Calculated properties

HSE06 on r2SCAN geometries predicts that an O atom (bonded to 3 Ga and 1 Zn; to 2 Ga and 1 Zn without the defect; 3.37 Å from the defect) at interstitial H (charge +1; as a hydroxyl; nearest metals Ga at 2.3 Å, Ga at 2.8 Å, Ga at 2.9 Å, Zn at 2.9 Å and Ga at 3.1 Å) in a-GaZnO (Ga:Zn = 5:1) (remark: such values missed their lab check; a learned potential made the glass) has a ¹⁷O NMR quadrupolar coupling parameter C_Q of -3.19 MHz.
HSE06 on r2SCAN geometries predicts that an O atom (bonded to 2 Ga and 2 Zn at 1.86 to 2.29 Å) in amorphous 1:4:1 indium-gallium-zinc oxide (non-defective cell, melt-quench realization 6) (remark: such values missed their lab check; a learned potential made the glass; the sign means little, as η is near 1) has a ¹⁷O NMR quadrupolar coupling parameter C_Q of -3.40 MHz.
HSE06 on r2SCAN geometries gives an O atom (bonded to 1 In and 2 Zn; 3.90 Å from the defect) at interstitial H (charge +1; as a hydroxyl; nearest metals Ga at 2.5 Å, Zn at 2.6 Å, Ga at 2.7 Å, In at 2.7 Å and In at 2.8 Å) in amorphous 1:1:2 indium-gallium-zinc oxide (remark: such values missed their lab check; a learned potential made the glass; includes a lasting rearrangement of the glass) a ¹⁷O NMR quadrupolar coupling parameter C_Q of 5.51 MHz.
HSE06 on r2SCAN geometries predicts that an O atom (bonded to 4 In at 2.11 to 2.49 Å) (the lower in coupling of 2 such) in amorphous In-Zn oxide (In:Zn = 5:1) (defect-free, quenched sample 5) (remark: such values missed their lab check; a learned potential made the glass; the sign means little, as η is near 1) has a ¹⁷O NMR quadrupolar coupling parameter C_Q of -2.80 MHz.
DFT (r2SCAN) predicts that an O atom (bonded to 2 In and 1 Ga; 3.55 Å from the defect) at interstitial H (charge +1; as a hydroxyl; nearest metals Ga at 2.3 Å, In at 2.5 Å, Zn at 2.5 Å, In at 2.8 Å and In at 3.4 Å) in amorphous InGaZnO4 (remark: such values missed their lab check; a learned potential made the glass; includes a lasting rearrangement of the glass) has a ¹⁷O NMR quadrupolar coupling parameter C_Q of 4.99 MHz and a η (EFG) of 0.43.
DFT (r2SCAN) gives an O atom (bonded to 1 In and 3 Zn; 3.30 Å from the defect) at an O vacancy holding two H (charge 0; as two H on metals; the missing O was bonded to 1 In and 3 Zn; nearest metals Zn at 1.9 Å, Zn at 2.0 Å, In at 2.1 Å, Zn at 2.7 Å and Zn at 2.9 Å) in a-InZnO (In:Zn = 1:2) (remark: such values missed their lab check; a learned potential made the glass) a ¹⁷O NMR quadrupolar coupling parameter C_Q of 0.97 MHz and a η (EFG) of 0.86.
LAK on r2SCAN geometries gives an O atom (bonded to 4 In; 2.70 Å from the defect) at an O vacancy (charge 0; the missing O was bonded to 4 In; nearest metals In at 1.9 Å, In at 2.0 Å, In at 2.4 Å, In at 2.5 Å and In at 3.6 Å) in amorphous In2O3 (remark: such values missed their lab check; a learned potential made the glass; it may ionize in a larger cell) a ¹⁷O NMR quadrupolar coupling parameter C_Q of -1.94 MHz.
DFT (r2SCAN) gives an O atom (bonded to 1 In and 3 Zn; 2.53 Å from the defect) at an O vacancy (charge +2; the missing O was bonded to 1 In and 3 Zn; nearest metals Zn at 2.2 Å, Zn at 2.2 Å, Zn at 2.3 Å, In at 2.4 Å and Zn at 3.0 Å) in amorphous 1:3:6 indium-gallium-zinc oxide (remark: such values missed their lab check; a learned potential made the glass; includes a lasting rearrangement of the glass) a ¹⁷O NMR quadrupolar coupling parameter C_Q of -1.54 MHz and a η (EFG) of 0.12.
DFT (r2SCAN) gives an O atom (bonded to 1 Ga and 3 Zn at 1.84 to 2.28 Å) in amorphous Ga-Zn oxide (Ga:Zn = 1:2) (defect-free, quenched sample 3) (remark: such values missed their lab check; a learned potential made the glass) a ¹⁷O NMR quadrupolar coupling parameter C_Q of 2.43 MHz and a η (EFG) of 0.49.
DFT (r2SCAN) gives an O atom (bonded to 2 Ga and 1 Zn at 1.83 to 1.99 Å) (the higher in coupling of 2 such) in amorphous Ga-Zn oxide (Ga:Zn = 2:1) (defect-free, quenched sample 4) (remark: such values missed their lab check; a learned potential made the glass) a ¹⁷O NMR quadrupolar coupling parameter C_Q of 5.58 MHz and a η (EFG) of 0.84.
DFT (r2SCAN) predicts that an O atom (bonded to 2 In and 1 Ga; 3.48 Å from the defect) at interstitial H (charge -1; as H on metal; nearest metals Ga at 1.8 Å, In at 1.9 Å, In at 3.0 Å, In at 3.6 Å and In at 3.7 Å) in a-InGaO (In:Ga = 1:1) (remark: such values missed their lab check; a learned potential made the glass; usually not the lowest form at this charge; includes a lasting rearrangement of the glass; the sign means little, as η is near 1) has a ¹⁷O NMR quadrupolar coupling parameter C_Q of -4.32 MHz and a η (EFG) of 0.94.
LAK on r2SCAN geometries predicts that an O atom (bonded to 1 In and 2 Ga; 2.66 Å from the defect) at an O vacancy holding two H (charge 0; as two H on metals; the missing O was bonded to 2 In and 1 Ga; nearest metals Ga at 1.9 Å, Ga at 2.7 Å, In at 2.9 Å, Ga at 3.2 Å and In at 3.3 Å) in a-InGaO (In:Ga = 1:2) (remark: such values missed their lab check; a learned potential made the glass) has a ¹⁷O NMR quadrupolar coupling parameter C_Q of 4.78 MHz.